Computed values

formula; symmetry; case; functional; remark; result
AuMgBi; R3̄m; -; DFT (PBEsol); -; B0 69 GPa
HfTaTi2N4; Cmmm; on the lattice of HfZrTi2N4; DFT (r2SCAN); -; "average distance from each atom to its closest neighbor 2.200 Å; avg. NN distance at the Ta site (6 neighbors) 2.196 Å"
KLi5Bi2; P3m1; -; DFT (PBEsol); -; "shear modulus (VRH average) 12.52 GPa; Young's modulus E in the Hill approximation 30.49 GPa; single-crystal elastic constant C11 52.17 GPa; single-crystal elastic constant C12 12.01 GPa; single-crystal elastic constant C13 4.53 GPa; single-crystal elastic constant C33 26.48 GPa"
Y₂C₃N₆; C2/m; -1.5% biaxial strain in the (001) plane; HISS; -; atomic volume 12 A^3/atom
HfTiS4; P-3m1; +3.6% biaxial strain in the (0001) plane; PBEsol on HSE06 bands + SOC; doubtful; μh (strain-plane average, 300 K) 12.88 cm²/Vs
TiCuZnGe; Pmmm; -; DFT (PBEsol); -; formation enthalpy -0.4 eV per atom
luzonite-type InGa₃N₄; -; -; PET-OMAD-S (machine-learned potential); -; B0 165 GPa
C₅Si₃; Pm; -; DFT (r2SCAN); -; formation enthalpy 0.1 eV per atom